First-principles data

Within DFT-LDA, the (010) surface of NiZnS4 (P21/c) (8.6 Å film) is found to have a surface energy per unit area of 0.59 J/m². Within PBE+D3(BJ), the (100) surface of GaInN₂ (Pmn2₁, orthorhombic) (5.1 Å thick film) (remark: doubtful: it includes the strain energy of another functional's geometry) is found to have a surface energy per unit area of 1.66 J/m².